With optB88-vdW, we obtain for Pb2Sn2MgTe5 (space group R3m, no. 160) (remark: doubtful: it includes the strain energy of another functional's geometry) a formation energy per atom of -0.49 eV/atom.